compound  symmetry  method  remark  fraction of the Fermi surface area on open sheets [%]  closed hole pockets, proportion of FS area [%]
α-WB  I41/amd  r2SCAN  not checked against measurements  98  1